## Hg3ZrSe2Cl6 in P2_1/c, neutral Hg vacancy defect (Vac_{Hg}) (site 2 of 2), 24-atom host supercell
r2SCAN50 results
theoretical widest gap near the Fermi level: 4.939 eV
theoretical gap between filled and empty levels: 4.939 eV
net spin moment of the cell: 2 μB
largest spin moment on one atom: 0.649 μB

## CsCaMnCl6 in C2, O substituting for Cl (site 1 of 3), 1 in 18
PBE0-1/3 results
remark: doubtful
theoretical widest gap near the Fermi level: 3.312 eV

## AcIrH6 in R-3m, Lu-for-Ac substitution (Lu_{Ac}), 1/4 substitution
PBEsol0 results
theoretical widest gap near the Fermi level: 4.452 eV
theoretical gap between filled and empty levels: 4.452 eV

## cubic RbNiF3 in Pm-3m
r2SCANh results
theoretical widest gap near the Fermi level: 5.213 eV
theoretical gap between filled and empty levels: 5.213 eV
largest spin moment on one atom: 1.774 μB